First-principles data

[r2SCAN+U] Sr₃CrO₅ (I4cm): density ρ = 4.92 g/cm^3, formation energy ΔE_cp relative to the most competing phases = 29 meV/atom
[r2SCAN+rVV10] BaSr₃SiI₄ (C2/m): density ρ = 4.14 g/cm^3, formation energy ΔE_cp relative to the most competing phases = 47 meV/atom, E_coh = 3.57 eV per atom
[PBEsol] Li2LaPd2 (I4/mmm): density ρ = 6.40 g/cm^3, total DOS at the Fermi energy = 0.35 per eV per atom
[PBE] KSmSe₄ (P4/nbm) (remark: 4f moments left out): magnetization M = 0.00 μ_B/atom